Q: What does HISS give for C on O's site with added H near the interface of amorphous Al2O3 on β-Ga2O3(-201) (3.4 Å into β-Ga2O3 from interface 1) (remark: one site in one model; includes a wider rearrangement of the stack; the same calculation in HSE06 missed its lab check)?
A: The ε(+3/+1) above the β-Ga2O3 valence band maximum is 3.15 eV.

Task: estimate the hybrid DFT (HSE06) result for an O vacancy with 2 N in place of 2 O beside it near the interface of amorphous SiO2 on β-Ga2O3(-201) (1.0 Å into the β-Ga2O3 from interface 1) (remark: one site in one model; the defect moves or rebonds away from this site; includes a wider rearrangement of the stack; this method missed its lab check).
Answer: ε(+1/0) above the β-Ga2O3 valence band maximum 2.35 eV